DFT results

1. Fe<sub>2</sub>Sb<sub>2</sub>PS (space group Pm): TPSS density of states within about 0.4 eV of the Fermi level 0.331 states/eV per atom, spin polarisation near the Fermi level 0.21 %, largest spin moment on one atom 0.650 μB
2. Ti<sub>4</sub>LiNaO<sub>6</sub> (space group P-3m1), 2/2 SL: PBE (remark: doubtful: the average over energy may be far from the value at the Fermi level itself, and can even change the other way) density of states within about 0.4 eV of the Fermi level 0.345 states/eV per atom
3. InNiCuAg (space group P4/mmm), 1/1 SL: PBEsol density of states within about 0.4 eV of the Fermi level 0.487 states/eV per atom
4. MoTaN<sub>2</sub> (space group P-6m2): rSCAN density of states within about 0.4 eV of the Fermi level 0.427 states/eV per atom
5. AgCu3Ni2Sn2 (space group Pmm2): LDA density of states within about 0.4 eV of the Fermi level 0.479 states/eV per atom
6. NiPdPtCo (space group Pmmm): r2SCAN+rVV10 density of states within about 0.4 eV of the Fermi level 0.922 states/eV per atom, spin polarisation near the Fermi level -68.72 %, largest spin moment on one atom 2.293 μB
7. AgAuNi2Pd2Sn2 (space group P3m1), 1 + 1 superlattice: MS2 density of states within about 0.4 eV of the Fermi level 0.469 states/eV per atom
8. MnCoPt3Ni3 (space group Pmmm), 2 + 2 superlattice: revPBE density of states within about 0.4 eV of the Fermi level 1.095 states/eV per atom, spin polarisation near the Fermi level -35.17 %, largest spin moment on one atom 3.560 μB
9. ZrTiSi (space group Cmcm): LDA density of states within about 0.4 eV of the Fermi level 1.111 states/eV per atom
10. hexagonal NiSe (space group P63/mmc): PBE density of states within about 0.4 eV of the Fermi level 0.735 states/eV per atom
11. NiPtCo (space group P3m1): LDA density of states within about 0.4 eV of the Fermi level 1.259 states/eV per atom, spin polarisation near the Fermi level -58.66 %, largest spin moment on one atom 1.758 μB
12. IrGaRe<sub>6</sub> (space group P4/mmm), 1/1 SL: LDA density of states within about 0.4 eV of the Fermi level 0.986 states/eV per atom
13. Ni<sub>4</sub>PtCuFe<sub>2</sub> (space group P2/m), 2/2 SL: RPBE density of states within about 0.4 eV of the Fermi level 1.018 states/eV per atom, spin polarisation near the Fermi level -63.31 %, largest spin moment on one atom 2.949 μB
14. Pd2CoNiGe2Si2 (space group Pm), 2 + 2 superlattice: PBEsol (remark: doubtful: the average over energy may be far from the value at the Fermi level itself, and can even change the other way) density of states within about 0.4 eV of the Fermi level 0.314 states/eV per atom
15. Bi<sub>2</sub>O<sub>2</sub>Te (space group I4/mmm): PBE+D3 density of states within about 0.4 eV of the Fermi level 0.062 states/eV per atom
16. MoTaTi (space group Imma): PBE density of states within about 0.4 eV of the Fermi level 0.786 states/eV per atom
17. Hf<sub>4</sub>CN<sub>3</sub> (space group C2/m): LDA (VWN) density of states within about 0.4 eV of the Fermi level 0.265 states/eV per atom
18. PtNi<sub>4</sub>GeSi<sub>2</sub> (space group Pmm2), 1/1 SL: PW91 (remark: doubtful: the average over energy may be far from the value at the Fermi level itself, and can even change the other way) density of states within about 0.4 eV of the Fermi level 0.597 states/eV per atom
19. CoNiP2 (space group P-3m1): PBE density of states within about 0.4 eV of the Fermi level 0.591 states/eV per atom, highest zone-centre vibration of the computed cell 324.0 cm⁻¹
20. Sn<sub>2</sub>Si<sub>2</sub>CGe<sub>3</sub> (space group Pmm2): LDA density of states within about 0.4 eV of the Fermi level 0.137 states/eV per atom
21. BiAuNCl (space group R3m): rSCAN density of states within about 0.4 eV of the Fermi level 0.570 states/eV per atom
22. CrNF (space group Cmmm): MS2 density of states within about 0.4 eV of the Fermi level 0.208 states/eV per atom, spin polarisation near the Fermi level 90.43 %, largest spin moment on one atom 2.452 μB
23. SrPd2AsP (space group I4mm): r2SCAN density of states within about 0.4 eV of the Fermi level 0.404 states/eV per atom
24. SnTaS<sub>4</sub> (space group P2/m): PBE+D3(BJ) density of states within about 0.4 eV of the Fermi level 0.318 states/eV per atom
25. MnP-type PdGe (space group Pnma): rSCAN density of states within about 0.4 eV of the Fermi level 0.261 states/eV per atom
26. Zr2CS MAX phase (space group P63/mmc): LDA density of states within about 0.4 eV of the Fermi level 0.243 states/eV per atom
27. Ag2AuAs (space group Cmcm): PW91 density of states within about 0.4 eV of the Fermi level 0.127 states/eV per atom
28. Sn<sub>2</sub>CuAu<sub>3</sub>Sb<sub>2</sub> (space group P2), 2/2 SL: r2SCAN+rVV10 density of states within about 0.4 eV of the Fermi level 0.387 states/eV per atom
29. Fe2CoNiB4 (space group Pmc21), 2 + 2 superlattice: PBEsol (remark: doubtful: the average over energy may be far from the value at the Fermi level itself, and can even change the other way) density of states within about 0.4 eV of the Fermi level 0.471 states/eV per atom, spin polarisation near the Fermi level -11.41 %
30. Al<sub>4</sub>V<sub>2</sub>ScHfSb<sub>4</sub> (space group C222), 1/1 SL: PBE density of states within about 0.4 eV of the Fermi level 0.559 states/eV per atom
31. Mn2CuCoSnGe (space group P-6m2), 1 + 1 superlattice: PBE density of states within about 0.4 eV of the Fermi level 0.744 states/eV per atom, spin polarisation near the Fermi level -26.06 %, largest spin moment on one atom 3.106 μB
32. Ni3N (space group P6322): PBEsol density of states within about 0.4 eV of the Fermi level 0.621 states/eV per atom